- AlGaO6Sc2 (P-6m2, no. 187): r2SCAN (remark: doubtful: it includes the strain energy of another functional's geometry) energy of formation -3.29 eV/atom
- PdTe2 (P-3m1), -3% biaxial strain in the (0001) plane: r2SCAN density of states within about 0.2 eV of the Fermi level 0.476 states/eV per atom, energy relative to the unstrained cell 18.36 meV/atom, mean in-plane stress, positive in tension -3.984 GPa
- Cd3Be3S5Se (P3m1): r2SCAN lattice constant a 3.804 Å, lattice constant c 19.28 Å, density 4.149 g/cm³, mean distance to the nearest neighbour 2.243 Å, shortest distance from Be to its first shell of neighbours 2.056 Å, longest distance from Be to its first shell of neighbours 2.310 Å
- Ge3Si8C (Cm): LDA+SOC calculated band gap 0.00 eV
- K2SnCl6 (potassium hexachlorostannate(IV)) (Fm-3m, no. 225), ε_[110] = +1.2%, uniaxial: r2SCAN (remark: doubtful) hole mass (harmonic mean over directions) 1.167 m_e
- CaF2-type cobalt disilicide, biaxially strained by -2% in the (001) plane: GFN1-xTB (tight binding) energy relative to the unstrained cell 5.474 meV/atom, mean in-plane stress, positive in tension -2.953 GPa
- Ag3Cu3Bi2 (Pmm2): PBE volume 19.2 Å³/atom
- PtS4Ta (P2/m, no. 10): RPBE (remark: doubtful: it includes the strain energy of another functional's geometry) energy of formation -0.45 eV/atom
- PbO, sheet: HSE06 calculated band gap 3.52 eV
- Ruddlesden-Popper Ba2PbO4 (I4/mmm): PBEsol (remark: without LO-TO splitting) top optical phonon 557 cm-1
- Hg5Se2Te3 (R3m): Stillinger-Weber (force field) volume 31.4 Å³/atom
- FeIP (Pmn21, no. 31), ε_[010] = -2%, uniaxial: MACE-MPA-0 (machine-learned potential) (remark: doubtful: it relaxed to a cell whose proportions differ from the given one's by over 8%; without LO-TO splitting) top optical phonon 247 cm-1
- AlB6P7 (Fmm2, no. 42): vdW-DF (remark: doubtful: it includes the strain energy of another functional's geometry) energy of formation 0.00 eV/atom
- CuLaTe2 (R-3m): PBEsol volume 27.6 Å³/atom
- ordered Sn0.2Si0.8C (P3m1, no. 156): GFN1-xTB (tight binding) mean electron mass 0.67 m_e
- BN (boron nitride) (P-6m2, no. 187): r2SCAN mean electron mass 0.79 m_e
- ordered Ge0.4Si0.6 (R3m, no. 160), biaxially strained by +1.2% in the (0001) plane: PBE volume 22.1 Å³/atom
- AuCuSn2 (P-3m1, no. 164), biaxially strained by +1.5% in the (0001) plane: PBEsol density of states within about 0.4 eV of the Fermi level 0.337 states/eV per atom, energy relative to the unstrained cell 4.215 meV/atom, mean in-plane stress, positive in tension 2.400 GPa
- CuCo2BiO4 (C2/m), at 15 GPa: PBEsol lattice constant a 12.46 Å, lattice constant b 2.866 Å, lattice constant c 4.700 Å, density 9.073 g/cm³, mean distance to the nearest neighbour 1.925 Å, shortest distance from Cu to its first shell of neighbours 2.072 Å
- CSiZr2 (Pmmn, no. 59), 3 GPa: r2SCAN volume 16.0 Å³/atom
- O6Sr2TiZr (Fm-3m, no. 225): PBEsol lowest optical phonon at the zone centre (negative if imaginary) -143.5 cm⁻¹, mean electronic relative permittivity 5.351, long-wavelength refractive index (mean over directions) 2.313, birefringence (extraordinary less ordinary index) 0.000
- ordered MoS0.5Se1.5 (P3m1, no. 156), biaxially strained by +2% in the (0001) plane: rev-vdW-DF2 lattice constant a 3.333 Å, lattice constant c 12.73 Å, density 6.251 g/cm³, mean distance to the nearest neighbour 2.512 Å, shortest distance from Mo to its first shell of neighbours 2.441 Å, longest distance from Mo to its first shell of neighbours 2.555 Å
- GeTe (germanium monotelluride) (P63/mmc, no. 194): PBE elastic Debye temperature 240.1 K; vs experiment: GeTe (trigonal, distorted NaCl, R3m): Debye temperature = 205 K (calorimetric, 3-D Debye fit to heat capacity, 50 K to room temperature)
- ZrHfO4 (P-4m2): PET-OMat-S (machine-learned potential) (remark: without LO-TO splitting) top optical phonon 640 cm-1